{"formula": "zinc-blende GaP", "sg": "F-43m", "case": "gallium monovacancy paired with a silicon-on-gallium substitution, charge +1, spin 3/2, about Cs symmetry, nucleus: P with 1 Si at 2.26 Å and 2 Ga at 2.40 Å, 3.87 Å from the atom with the most spin", "xc": "r²SCAN on HSE06 geometries", "remark": "the ground state is unsure; the isotropic part lacks core polarization", "A_iso(³¹P) [MHz]": 188, "³¹P dipolar HFC A_dip (A∥ = A_iso + 2A_dip) [MHz]": 28.1}